## AuAg2 [C2/m, no. 12]
r2SCAN meta-GGA results
PDOS(EF) of silver 4d orbitals per eV per atom of Ag: 0.038
PDOS(EF) of gold 5d orbitals per eV per atom of Au: 0.072

## Ga3V2Hf3 [P63/mcm, no. 193]
r2SCAN meta-GGA results
PDOS(EF) of hafnium 5d orbitals per eV per atom of Hf: 0.42
PDOS(EF) of vanadium 3d orbitals per eV per atom of V: 0.50
PDOS(EF) of gallium 4s orbitals per eV per atom of Ga: 0.005
PDOS(EF) of gallium 4p orbitals per eV per atom of Ga: 0.13